Simulation summary

Calculations on bismuth(III) phosphate in I41/a with TASK yield a theoretical band gap of 5.24 eV. As measured, BiPO4 (phase not stated) has a band gap of 4.2 eV (approximate value). With SevenNet-l3i5 (machine-learned potential), we obtain for Ru3CoAgAl4 in Fmm2 (+1.2% biaxial strain in the (001) plane) a ΔE vs. the undeformed cell of 2.083 meV per atom and a ⟨σ∥⟩ (tension positive) of 1.977 GPa.